Simulation summary

Crystal	Space group	Theory	Alloy formation enthalpy from the Pnma parent compounds NiGe and PdGe [meV per atom]
orthorhombic NiPdGe2	Pmn21, #31	MACE-MPA-0 (machine-learned potential)	39.57